| Compound | Space group | Case | Method | Remark | Result |
|---|---|---|---|---|---|
| LiGe | I4₁/amd | DFT-r2SCAN optimised crystal structure | PBEsol + Boltzmann transport with a constant mean free path | the same calculation in r2SCAN missed its lab check | apparent carrier conc. n_Hall at 295 K (from magnitude of avg. R_H) 1.41 ×10²² cm⁻³; Hall mobility per nm of mean free path at 295 K 2.46 cm²/(V s) |
| 4H-carborundum | - | F–P complex (F_C–P_Si), 4H polytype, charge 0, on the Si site with 4 C at 1.89 to 1.90 Å and the C site with 4 Si at 1.89 Å | r2SCAN meta-GGA | - | Bader charge of one Si atom 4.1 Å from the defect center 2.75 e; Bader charge of one Si atom 4.2 Å from the defect center 2.74 e; Bader charge of one C atom 5.1 Å from the defect center -2.73 e |
| fluorinated β-Ga₂O₃(010), θ(F) = 11.6 nm⁻² | - | reaction Ga(HCOO)* + 2 F* → Ga vacancy + GaF2(HCOO)(g) at a top Ga atom (originally bonded to 3 F and 2 O), 1.37 nm² surface cell | rev-vdW-DF2//r2SCAN+rVV10 | not checked against measurements; the surface is metastable, as it has a lower form | desorption energy (E_des) of the etch product 4.49 eV |
| amorphous Ta₂O₅ with 4.7 OH/nm² | - | reaction [C5H13O2Si]* + Ru(tmm)(CO)3 → [C5H13O2Si]Ru(tmm)(CO)2* + CO (Ru(tmm)(CO)3 = tricarbonyl(trimethylenemethane)ruthenium) at a full inhibitor layer of trimethoxy(propyl)silane (bound by Si(nPr)(OMe)3 + H* → SiC5H13O2* + CH4O; 1.6 per nm²), less one molecule per cell,, in-plane cell area 1.27 nm², pressure of the gas 10 Pa | transition-state theory on r2SCAN+rVV10 | not checked against measurements; an unconfirmed saddle; one patch of a glass that a learned potential made; the slab has a lower form; with estimated vibrations | log10 of the attempt frequency for reaction from the adsorbed state in s⁻¹ at 250 °C 12.8; log10 of the first-order rate constant for reaction of the adsorbed species, in s⁻¹, at 250 °C -6.4 |
| F atom elimination from MoF₂Cl₃ upon gas-phase electron capture to leave the MoFCl₃⁻ anion | - | - | ωB97M-V//ωB97X-D3(BJ) | not checked against measurements | thermochemical threshold at 0 K 0.65 eV |
| hydroxylated wurtzite ZnO(0001), with 5.6 bridging OH per nm² | - | reaction O-H* + Hf(NMe2)4 → O-Hf(NMe2)3* + HNMe2 (first ligand exchange), 1.08 nm² cell | r2SCAN+rVV10 | the polar slab has an unscreened field | d_Hf-O (new bond, final state) 1.88 Å |
| pyridine adsorbed on Si0.5Ge0.5(100)-(2×1), with one Cl on each dimer atom | - | adsorbed without dissociation, 0.82/nm² | ωB97M-V//r2SCAN+rVV10 | not checked against measurements; one random arrangement of the alloy; a bond of the surface opens | energy of adsorption, negative when adsorption is favorable -0.68 eV |
| gas-phase dissociation MoCl2(OMe) → MoCl(OMe) + Cl | - | - | ωB97M-V//ωB97X-D3(BJ) | not checked against measurements | bond dissociation energy (BDE) at 0 K 4.22 eV |